crystal, space group, system, functional, remark, result, experimental value
Cs4TlCl5, I4, "(110) surface, 7.6 Å film", r2SCAN+SOC, doubtful: it includes the strain energy of another functional's geometry, surface energy 0.18 J/m2, -
Sc4N2Se3, C2/m, "Ge substituting for N, 1 in 6", HSE06, -, ΔE_sub 4.72 eV, -
MoPt6Ni5, -, "(001) film, about 11 Å thick ({110} on the underlying tetragonal axes), with Pd for the outermost Ni", optPBE-vdW, -, DOS within ~0.2 eV of E_F 1.144 states/eV per atom; spin polarization around the Fermi energy -26.76 %; largest on-site spin moment 0.469 μ_B, -
Cs2SnCl3Br, I4mm, "(100) surface plane, d_slab = 11.0 Å", r2SCAN+SOC, doubtful: it includes the strain energy of another functional's geometry, surface energy 0.10 J/m2, -
indium aluminum nitride In4AlN5, Cm, -, PBEsol, -, incompressibility 146 GPa, -
La6P5S, C2/m, "(010) surface plane, d_slab = 12.6 Å", optB88-vdW, -, work function Φ 2.90 eV, -
intermetallic Sc5Ag4In, P4/mmm, "neutral vacancy on the Sc sublattice (site 3 of 3), 40-atom host supercell", r2SCAN, -, DOS within ~0.4 eV of E_F 0.818 states/eV per atom, -
rock-salt InSe, Fm-3m, "(001) surface plane, d_slab = 8.7 Å", TASK, -, calculated bandgap energy 0.00 eV, "bulk InSe (phase not stated): band gap = 1.2 eV (direct, bulk)"
rock-salt HfC, Fm-3m, -, PBEsol, -, a 4.607 Å, a = 4.64 Å
Ba5BiSbO2, Cm, -, HSE06, -, enthalpy of formation -1.78 eV per atom, -
Hf4RuZn3, P4/mmm, "(110) surface, 6.9 Å film", HSE06, -, calculated bandgap energy 0.00 eV, -
AcOH, R-3m, "(10-10) surface plane, d_slab = 7.2 Å", HISS, -, electron affinity (EA) 1.58 eV, -
Mg2SiO4, P-3m1, "Hf-on-Mg substitution (site 2 of 2), 1 in every 12 substituted", r2SCAN+rVV10, -, calculated largest spacing between adjacent energy levels near the Fermi level 4.900 eV; calculated highest occupied to lowest unoccupied eigenvalue gap 0.599 eV, "undoped Mg2SiO4 (forsterite, Pnma): band gap = 8.7 eV (300 K, normal-incidence specular reflectance)"
Hf4Se, I-42d, "(100) surface, 16.5 Å film", r2SCAN, -, mean nearest-neighbour distance 2.705 Å; extent of the slab's atomic coordinates along the surface normal 15.28 Å; shortest interatomic contact 2.651 Å, -
tantalum ruthenium silicide TaRu5Si4, -, "(101) slab, thickness t ≈ 9 Å (ordered-cell indices)", MS1, -, work function Φ 4.58 eV, -
intermetallic IrPt3, P4/nmm, "(100) surface plane, d_slab = 4.1 Å", r2SCAN, doubtful: it includes the strain energy of another functional's geometry, surface energy 2.37 J/m2, -